Task: estimate the PBEsol on r2SCAN+rVV10 geometries result for a Wulff-shaped particle of α-PbO2-type (Pbcn) TiO2 (bare, from bulk and surface energies alone) (remark: the same calculation in r2SCAN+rVV10 missed its lab check; probably wrong, as the bulk phases come out in the wrong order).
Answer: equivalent sphere diameter above which it is more stable than the rutile (P42/mnm) phase (at that phase's density) 24 nm